Computed values

## ZrTa2C in Cmmm, +1% biaxial strain in the (001) plane
DFT-PBEsol results
remark: without LO-TO splitting
highest optical phonon frequency at Γ: 747 cm-1

## Be4Te3Se in Amm2, +3% biaxial strain in the (010) plane
SCAN+rVV10 results
calculated direct gap Eg,dir: 1.807 eV

## WPd4 in R-3m
DFT-PBEsol results
remark: without LO-TO splitting
highest optical phonon frequency at Γ: 223 cm-1

## Ti4AsPS4 in P2/m
BEEF-vdW results
calculated band gap: 0.00 eV

## InAl3N2As2 in P3m1, +0.5% biaxial strain in the (11-20) plane
AM05 results
density of states N(E) averaged over approximately EF ± 0.2 eV: 0.086 states/eV per atom

## InCl2Br in C2/m, +3% shear strain between [010] and [001]
HISS results
calculated direct gap Eg,dir: 5.147 eV

## Rh3Cu2In in P4/mmm
PET-OMat-S (machine-learned potential) results
bulk modulus B0: 170 GPa

## CaTiNbIr2 in I-4m2
revTPSS results
atomic volume: 19.8 Å3/atom

## NaSe in Cmce
DFT-PBEsol results
atomic volume: 23.3 Å3/atom

## Sr2Ca2IBr7 in Cm
rVV10 results
electron effective mass: 0.34 mₑ

## Au2ZnGe in Fm-3m
rSCAN results
density of states N(E) averaged over approximately EF ± 0.2 eV: 0.428 states/eV per atom
average Fermi velocity: 9.431 10⁵ m/s

## SrRh2Sn2 in I4/mmm
PBEsol+DMFT results
long-time d-shell moment in the paramagnet (maximum over sites): 0.051 μ_B
largest instantaneous d-electron local moment: 1.139 μ_B
quasiparticle mass renormalization: 1.067

## MgAg2SiSe4 in I-42m, -3% uniaxial strain along [001]
PET-MAD-S 1.6 (machine-learned potential) results
strain-induced change in total energy: 2.418 meV/atom
applied uniaxial stress (σ > 0 for tension): -0.963 GPa

## Ba6SrMg2Ca3 in Imm2
DFT-PBEsol results
D_calc: 3.373 g/cm^3
average nearest-neighbor distance: 3.786 Å
cell length a: 6.289 Å
unit-cell edge length b: 18.89 Å
c-axis lattice parameter: 8.954 Å
average distance from Sr to its 8 nearest neighbors: 3.988 Å

## Hg2Zn2SSe3 in R3m
MACE-MPA-0 (machine-learned potential) results
atomic volume: 26.2 Å3/atom

## Sr3Se2Te in P-3m1
DFT (LDA) results
atomic volume: 30.6 Å3/atom

## Hg2BeSSe2 in P3m1
DFT-HSE06 results
calculated direct gap Eg,dir: 0.454 eV
hole conductivity effective mass (directional harmonic mean): 0.183 mₑ

## ScRuCoIn in F-43m
DFT (LDA) results
ΔHf: -0.28 eV/atom

## Zr2InAl in I-4m2
DFT-r2SCAN results
atomic volume: 21.1 Å3/atom

## Fr2Cs3NaH6 in Cm
DFT-HSE06 results
ΔHf: -0.11 eV/atom

## Mg3CdS4 in P-43m, -2.25% uniaxial strain along [001]
DFT-r2SCAN results
minimum optical phonon frequency ω_min at the Γ point (imaginary modes negative): 82.46 cm-1
isotropic average of the lattice thermal conductivity tensor at room temperature: 12.28 W/(m K)
lattice thermal conductivity perpendicular to the c axis at room temperature: 12.32 W/(m K)
c-axis lattice thermal conductivity at room temperature: 12.18 W/(m K)
lattice thermal conductivity (κxx + κyy + κzz)/3 at room temperature with one isotope per element: 12.71 W/(m K)

## Ge2PtS6 in C2/m
r²SCAN+rVV10 results
arithmetic mean of the Voigt and Reuss shear moduli: 29.01 GPa
Young's modulus E in the Hill approximation: 71.13 GPa
Poisson's ratio (Hill): 0.226

## Ti4PtAg in Cmmm
DFT-r2SCAN results
calculated band gap: 0.00 eV

## Zr2NbPd in P4/mmm
r²SCAN-L results
ΔHf: -0.31 eV/atom